Simulation summary

At the WC level, a sheet of SnGeS4 (+2% uniaxial strain in its plane, at right angles to a shortest lattice vector) shows an electron affinity of 5.98 eV.

At the DFT-PBE level, a sheet of ZrSn2S6 (on the lattice of TiSn2S6) shows an electron affinity of 5.61 eV.

At the DFT-PBEsol level, a sheet of ordered W0.5Mo0.5Te2 shows an electron affinity of 3.67 eV.

According to rSCAN, a sheet of SnS2 (stannic sulfide) has an electron affinity of 5.21 eV.

At the DFT-PBE level, a sheet of PbSe (lead monoselenide) shows an electron affinity of 3.21 eV.

At the DFT (r2SCAN) level, a sheet of GaSe (gallium monoselenide) shows an electron affinity of 3.58 eV.

At the DFT-PBEsol level, a sheet of ordered Sn0.5Ge0.5O2 shows an electron affinity of 5.48 eV.

At the DFT-PBE level, a sheet of Zr2PtSe6 shows an electron affinity of 4.80 eV.

According to HSE03, a sheet of Mg2SnBr6 (-1.6% biaxial strain in its plane) has an electron affinity of 3.20 eV.

According to DFT-PBEsol, a sheet of TiSnF8 (+2% biaxial strain in its plane) has an electron affinity of 6.53 eV.

According to DFT-PBEsol, a sheet of Zr2Se3Te has an electron affinity of 5.46 eV.

According to DFT (LDA), a sheet of Bi5SbSe9 has an electron affinity of 5.42 eV.

At the DFT-PBE level, a sheet of InBr3 (indium tribromide) shows an electron affinity of 4.49 eV.

At the HSE06@PBE level, a sheet of ordered W0.5Mo0.5Se2 shows an electron affinity of 3.25 eV.

At the rev-vdW-DF2 level, a sheet of SnSSe (remark: doubtful) shows an electron affinity of 5.91 eV.

At the DFT-PBE level, a sheet of InAl2GaSe6 (+2.4% biaxial strain in its plane) (remark: doubtful) shows an electron affinity of 5.34 eV.